Simulation summary

We ran ωB97M-V//ωB97X-D3(BJ) on the reactant complex of the gas-phase protolysis ZnCl2 + (CH3)3CNH2 → Zn((CH3)3CNH)Cl + HCl (singlet) (remark: not checked against measurements) and found that its H_rel (298 K, separated reactants as zero) is -109.7 kJ/mol.
We ran PBE0-D3(BJ)//ωB97X-D3(BJ) on the gas-phase reactant complex of MoO2F2 + (CH3)3CNH2 -> MoO2((CH3)3CNH)F + HF (protolysis) (singlet) (remark: not checked against measurements) and found that its H_rel (298 K, separated reactants as zero) is -100.8 kJ/mol.
We ran PW6B95-D3(BJ)//ωB97X-D3(BJ) on the reactant complex of the gas-phase abstraction Ir(acac)(cod) + CH3 → Ir(CH3C(O)CHC(CH2)O)(cod) + CH4 (doublet; acac: acetylacetonate, cod: 1,5-cyclooctadiene) (remark: not checked against measurements) and found that its H_rel (298 K, separated reactants as zero) is -68.6 kJ/mol.
When the pre-reactive complex for the oxidative addition reaction W(CO)5 + HBr → WHBr(CO)5 in the gas phase (singlet) is calculated with PW6B95-D3(BJ)//ωB97X-D3(BJ) (remark: not checked against measurements), the H_rel (298 K, separated reactants as zero) is -67.0 kJ/mol.
When the reactant complex of the gas-phase ligand exchange Pt(CH3)2(cod) + AlI3 → Pt(CH3)(cod)I + Al(CH3)I2 (singlet; cod: 1,5-cyclooctadiene) is calculated with r2SCAN-D4//ωB97X-D3(BJ) (remark: not checked against measurements), the H_rel (298 K, separated reactants as zero) is -73.6 kJ/mol.
We ran PBE0-D3(BJ)//ωB97X-D3(BJ) on the product complex of the gas-phase reaction Hf(N(CH3)2)3Cp + SiH(NH2)3 → HfH(N(CH3)2)3 + Si(NH2)3(cyclo[CHCHCHCHCH]) (singlet; second reactant: a molecular model of a hydride on nitride; surface modeled: silicon nitride) (remark: not checked against measurements) and found that its H_rel (298 K, separated reactants as zero) is 63.2 kJ/mol.
We ran ωB97M-V//ωB97X-D3(BJ) on an intermediate of the gas-phase ligand exchange Rh(acac)(cod) + AlCl3 → Rh(cod)Cl + Al(acac)Cl2 (singlet, with both the old and the new bonds; acac: acetylacetonate, cod: 1,5-cyclooctadiene) (remark: not checked against measurements) and found that its H_rel (298 K, separated reactants as zero) is -160.0 kJ/mol.
When the product complex of the gas-phase ligand exchange RuHCl(CO)3 + AlH3 → RuH2(CO)3 + AlH2Cl (singlet) is calculated with r2SCAN-D4//ωB97X-D3(BJ) (remark: not checked against measurements), the H_rel (298 K, separated reactants as zero) is -283.5 kJ/mol.
We ran PW6B95-D3(BJ)//ωB97X-D3(BJ) on the product complex for the gas-phase protonolysis reaction SiF3OCH3 + CH3OH → SiF2(OCH3)2 + HF (singlet) (remark: not checked against measurements) and found that its H_rel (298 K, separated reactants as zero) is 3.8 kJ/mol.
When the prereaction complex for the ligand exchange WH3Br2(g) + AlH3(g) → WH4Br(g) + AlH2Br(g) (doublet) is calculated with PBE0-D3(BJ)//ωB97X-D3(BJ) (remark: not checked against measurements; strong spin-orbit coupling is left out), the H_rel (298 K, separated reactants as zero) is -164.7 kJ/mol.
When the prereaction complex for the ligand exchange TiH3Cl(g) + AlH3(g) → TiH4(g) + AlH2Cl(g) (singlet) is calculated with ωB97M-V//ωB97X-D3(BJ) (remark: not checked against measurements), the H_rel (298 K, separated reactants as zero) is -173.2 kJ/mol.
We ran r2SCAN-D4//ωB97X-D3(BJ) on the product adduct in the gas-phase ligand-exchange reaction of TiHCl3 with SiH4 to give TiH2Cl2 and SiH3Cl (singlet) (remark: not checked against measurements) and found that its H_rel (298 K, separated reactants as zero) is 88.6 kJ/mol.
When an intermediate of the gas-phase protolysis ScCp3 + N2H4 → Sc(NH2NH)Cp2 + CpH (singlet, whose only reacting bonds are the old H-N and the new Sc-N) is calculated with r2SCAN-D4//ωB97X-D3(BJ) (remark: not checked against measurements), the H_rel (298 K, separated reactants as zero) is -37.8 kJ/mol.
When the entrance-channel complex of the gas-phase abstraction reaction V(N(CH3)2)4 + H -> V(CH3NCH2)(N(CH3)2)3 + H2 (triplet) is calculated with PW6B95-D3(BJ)//ωB97X-D3(BJ) (remark: not checked against measurements), the H_rel (298 K, separated reactants as zero) is -1.7 kJ/mol.
We ran r2SCAN-D4//ωB97X-D3(BJ) on the reactant complex of the gas-phase protolysis Ni(tmeda)Cl2 + (CH3)2NNH2 → Ni(CH3N(CH3)NH)(tmeda)Cl + HCl (triplet; tmeda: tetramethylethylenediamine) (remark: not checked against measurements) and found that its H_rel (298 K, separated reactants as zero) is -71.3 kJ/mol.
When a ligand-transfer intermediate in the gas-phase reaction Co(CH2CHCH2)(CO)3 + Al(C2H5)3 → Co(C2H5)(CO)3 + Al(CH2CHCH2)(C2H5)2 (singlet, with both the old and the new bonds) is calculated with ωB97M-V//ωB97X-D3(BJ) (remark: not checked against measurements), the H_rel (298 K, separated reactants as zero) is 38.6 kJ/mol.